Formula & Symmetry & System & Method & Remark & Result \\
\hline
Hf3VC4 & Pm-3m & Mn_Hf defect, 1 in 12 & DFT-HSE06 & - & ΔE_sub 3.4 eV \\
Zn5SSe2Te2 (100) & I-4m2 & 8.2 Å film & r2SCAN+D4 & - & CBM depth below vacuum 3.4 eV \\
CoCu2Al3 & P3m1 & - & EAM (force field) & doubtful: it relaxed to a cell whose proportions differ from the given one's by over 8% & B_0 91 GPa \\
Zr3Cr2N5 & C2/m & V_Cr (q = 0) defect, 30-atom cell & DFT-PBEsol & - & DOS within ~0.4 eV of E_F 0.257 states/eV per atom; spin polarization ratio near the Fermi energy -26.92 %; net μ_spin per cell 10.29 μ_B; maximum atom-resolved spin moment 2.101 μ_B \\
Pd3Ge & I4/mcm & - & TPSS & - & DOS within ~0.4 eV of E_F 0.336 states/eV per atom \\
YbCeSe3 (110) & Cmcm & 7.6 Å film & DFT-PBEsol & doubtful: the gap is so narrow that the bands may be crossed or inverted & theoretical electronic band gap 0.1 eV \\
HfZrMo2Si2 & Pmn21 & - & SevenNet-l3i5 (machine-learned potential) & - & polycrystalline transverse sound velocity 2.554 km s⁻¹; Debye characteristic temperature from elastic data 333.2 K \\
InSbNb2O8 & C2 & - & MACE-MPA-0 (machine-learned potential) & doubtful: the cell and its end members may not have kept one structure & ΔE_mix vs. C2/c InNbO4 and C2/c SbNbO4 12.41 meV/atom \\
Cu3Zn & I4/mmm & Ni_Cu defect (site 2 of 2), 1 in 24 & DFT-r2SCAN & - & DOS within ~0.4 eV of E_F 0.285 states/eV per atom \\
LaRu2Ge2 & I4/mmm & - & DFT (LDA) & - & DOS within ~0.2 eV of E_F 0.452 states/eV per atom \\
TiRuP & P31m & - & DFT-r2SCAN & - & DOS within ~0.4 eV of E_F 0.609 states/eV per atom \\
CaAs2 & Pnma & - & SevenNet-0 (machine-learned potential) & - & ΔH_f -0.8 eV/atom \\
TiTaAl & P63/mmc & (10-10) surface, 3.9 Å film & DFT-PBEsol & - & DOS within ~0.2 eV of E_F 1.291 states/eV per atom \\
W3Mo3Pt2 & P4mm & Mn substituting for W (next to 2 Mo, 4 Pt and 6 W), 1 in 12 & DFT-r2SCAN & - & unit cell dimension a 3.954 Å; length of lattice vector c 7.889 Å; mean dopant-site bond length (CN = 12) 2.782 Å; ΔV/V (per-atom volumes) -0.457 % \\
RbScS2 (11-20) & R-3m & 9.5 Å film & r2SCAN+D3(BJ)-ATM & - & ionisation energy 4.4 eV \\
Sr2HgO2Br2 & C2/m & V_Sr (q = 0) defect, 28-atom cell & DD-RSH-CAM & doubtful & theoretical widest gap in the density of states around E_F 3.726 eV \\
AgBC4N4 & P-43m & F substituting for C, 1 in 12 & DFT-r2SCAN & - & net μ_spin per cell 1 μ_B \\
RuSn3Pb5 & Amm2 & - & rev-vdW-DF2 & - & ΔH_f 0.1 eV/atom \\
PtAg8 (001) & I4/mmm & 6.0 Å film & DFT-r2SCAN & - & theoretical electronic band gap 0.0 eV \\
Mg4Ni5Sn6 & Cm & V_Mg (q = 0) defect (site 4 of 4), 45-atom cell & DFT-r2SCAN & - & mean radial shift ⟨Δr⟩ of the defect's first neighbours (negative if inward) -0.043 Å; maximum change in position of a host atom 0.055 Å \\
Pb4SnS4Se & C2/m & V_Pb (q = 0) defect (next to 6 S), 30-atom cell & DFT-r2SCAN & - & theoretical widest gap in the density of states around E_F 0.500 eV; theoretical electronic gap between occupied and empty levels 0.000 eV \\
PdAuSn6Sb2 (100) & C2 & 17.4 Å film & DFT-r2SCAN & doubtful: the cells may differ in a second way, such as a distortion that only some of them made, so their differences needn't come from the stated change & surface formation energy 0.3 J/m2 \\
1T-hafnium(IV) telluride & - & Ru_Hf defect, 1 in 9 & r2SCAN+rVV10 & - & unit cell dimension a 3.909 Å; length of lattice vector c 6.770 Å; mean dopant-site bond length (CN = 6) 2.758 Å; ΔV/V (per-atom volumes) -3.102 % \\
Sc2AuGa3 (11-20) & P3m1 & 8.6 Å film & AM05 & - & DOS within ~0.2 eV of E_F 0.668 states/eV per atom \\
Ba2HfSe4 & P21/m & neutral Li interstitial, 28-atom cell, from the pure elements & r2SCAN+SOC & doubtful: it includes the strain energy of another functional's geometry & E_form -0.2 eV \\
MgIr2In & Fm-3m & V_In (q = 0) defect, 32-atom cell, from the pure elements & r2SCAN+SOC & doubtful & E_form 4.3 eV \\
RuNi2Cu & Cm & Ag_Cu defect, 1 in 9 & DFT-r2SCAN & - & DOS within ~0.4 eV of E_F 1.107 states/eV per atom; spin polarization ratio near the Fermi energy -29.77 %; maximum atom-resolved spin moment 0.798 μ_B \\
Cd6Se5Te & Pm & Ga substituting for Cd (site 5 of 6), 1 in 12 & r2SCAN+D4 & doubtful: it includes the strain energy of another functional's geometry & ΔE_sub 1.1 eV \\
WC-type HfS & P-6m2 & Br substituting for S, 1 in 18 & DFT-r2SCAN & - & DOS within ~0.4 eV of E_F 0.239 states/eV per atom \\
HfGa7 & Fm-3m & - & WC & - & DOS within ~0.4 eV of E_F 0.465 states/eV per atom \\
VW & Fd-3m & neutral vanadium antisite on the W site, 32-atom cell & DFT-r2SCAN & - & mean radial shift ⟨Δr⟩ of the defect's first neighbours (negative if inward) -0.016 Å; maximum change in position of a host atom 0.019 Å \\
Ca3Ir2Ge4 (010) & C2/m & 6.4 Å film & vdW-DF3-opt2 & doubtful: it includes the strain energy of another functional's geometry & surface formation energy 1.2 J/m2 \\